PBEsol gives neutral V$_{\mathrm{Au}}$ in intermetallic Ni$_{3}$Au$_{2}$CuSn$_{6}$ (P-3m1, No. 164) (36 atoms per supercell, pure elements as reference) an E$_{form}$ of 1.15 eV.
PET-OMat-S (machine-learned potential) gives neutral V$_{\mathrm{Co}}$ in cobalt silicide (Co$_{3}$Si) (Pm-3m, No. 221) (32-atom host supercell, Co-rich regime) an E$_{form}$ of 1.11 eV.
r²SCAN gives neutral V$_{\mathrm{Pd}}$ in intermetallic CaPd$_{2}$In$_{7}$ (I4/mmm, No. 139) (30 atoms per supercell, pure elements as reference) an E$_{form}$ of 1.83 eV.
PET-OMat-S (machine-learned potential) gives neutral V$_{\mathrm{Fe}}$ (next to 8 Fe) in intermetallic Fe$_{6}$AlSn (P4/mmm, No. 123) (32 atoms per supercell, pure elements as reference) an E$_{form}$ of 1.73 eV.